DFT results

A Mg vacancy in magnesium oxide (MgO) (charge +1, spin 3/2, about C2v symmetry, nucleus: Mg with 6 O at 2.01 to 2.23 Å, 2.23 Å from the atom with the most spin, mean of 3 alike) was studied in HSE06 (remark: HSE06, which gave the structure, may spread the hole too far; the isotropic part lacks core polarization), where its ²⁵Mg A-tensor eigenvalue closest to zero equals 1.35 MHz, its ²⁵Mg principal hyperfine coupling constant of intermediate magnitude equals 2.17 MHz and its ²⁵Mg HFC principal component A_ii (largest in magnitude) equals 2.18 MHz. Within HSE06, substitutional C on the Si site adjacent to substitutional Mg on the Si site in α-quartz silica (charge -1, spin 1/2, about C1 symmetry, nucleus: Mg with 4 O at 1.87 to 2.00 Å, part of the defect, 3.67 Å from the atom with the most spin) (remark: the isotropic part lacks core polarization) is found to have a ²⁵Mg A-tensor eigenvalue closest to zero of -0.13 MHz, a ²⁵Mg principal hyperfine coupling constant of intermediate magnitude of 0.16 MHz and a ²⁵Mg HFC principal component A_ii (largest in magnitude) of 0.17 MHz. Substitutional Mg on the In site in bixbyite indium oxide (charge 0, spin 1/2, on the In site with 6 O at a mean 2.19 Å, about C2 symmetry, nucleus: Mg with 6 O at 2.09 to 2.17 Å, part of the defect, 2.09 Å from the atom with the most spin) was studied in HSE06 (remark: a lower, rearranged state exists; the isotropic part lacks core polarization), where its ²⁵Mg A-tensor eigenvalue closest to zero equals 4.53 MHz, its ²⁵Mg principal hyperfine coupling constant of intermediate magnitude equals 4.69 MHz and its ²⁵Mg HFC principal component A_ii (largest in magnitude) equals 5.05 MHz.